First-principles data

DFT-LDA predicts that antimony-site germanium in SrHfSb₂ [R3̄m] (1 out of 14) has an average DOS within approximately ±0.4 eV of the Fermi level of 0.266 states/eV per atom.
GFN1-xTB (tight binding) gives a neutral silicon self-interstitial in beta-tin Si (32 atoms per supercell) an average DOS within approximately ±0.4 eV of the Fermi level of 0.503 states/eV per atom.
r2SCAN meta-GGA gives lanthanum-site strontium in LaY₃Se₄ [Pm3̄m] (Sr doping level: 25%) an average DOS within approximately ±0.4 eV of the Fermi level of 0.501 states/eV per atom.
GGA-PBE predicts that SnSi₄Ge₄C [Cm] has an average DOS within approximately ±0.4 eV of the Fermi level of 0.096 states/eV per atom and a mixing energy relative to SnSi₄Ge₅ and SnSi₄C₅ in the Cm structure of 161.6 meV/atom.
GGA-PBEsol predicts that RuPd₂Bi₃ [R3̄c] has an average DOS within approximately ±0.4 eV of the Fermi level of 0.615 states/eV per atom.
GGA-PBE gives phosphorus-site carbon (site 6 of 7) in Zr₂Co₆Cu₆P₇ [Pm] (C doping level: 7.14%) an average DOS within approximately ±0.4 eV of the Fermi level of 0.547 states/eV per atom, a spin polarization ratio near the Fermi energy of -1.91 %, a total spin moment per cell of 3.026 μB and a largest local spin magnetic moment μ_spin of 0.530 μB.
LDA (VWN) predicts that Mn substituting for Co in Fe3Co [P4/mmm] (25% Mn) has an average DOS within approximately ±0.4 eV of the Fermi level of 1.028 states/eV per atom, a spin polarization ratio near the Fermi energy of 13.52 %, a total spin moment per cell of 33.46 μB and a largest local spin magnetic moment μ_spin of 2.339 μB.
GGA-PBE predicts that Fe₂S₃ [R3̄c] has an average DOS within approximately ±0.4 eV of the Fermi level of 0.726 states/eV per atom.
DFT-LDA predicts that sulfur-site bismuth in TaWSSe₃ [P3m1] (1 out of 4) has an average DOS within approximately ±0.4 eV of the Fermi level of 0.358 states/eV per atom.
GGA-PBEsol predicts that a neutral nitrogen-site vacancy (next to 2 Hf, 1 Nb and 3 Ti) in HfTi₂Nb₂N₅ [C2/m] (30 atoms per supercell) has an average DOS within approximately ±0.4 eV of the Fermi level of 0.423 states/eV per atom.
GGA-PBE predicts that NbWSe₂S₂ [P3m1] has an average DOS within approximately ±0.4 eV of the Fermi level of 0.382 states/eV per atom.
rev-vdW-DF2 predicts that germanium-site gallium in GePbCSn [R3m] (Ga doping level: 14.3%) has an average DOS within approximately ±0.4 eV of the Fermi level of 0.241 states/eV per atom.